Computed values

According to RPBE, F diffusion along the Σ11 (113)[1-10] symmetric tilt grain boundary in bcc Mo (remark: the same calculation in r2SCAN missed its lab check) has an energy change on segregation from the lowest-energy site in bulk Mo (negative if energetically favourable) of -2.47 eV.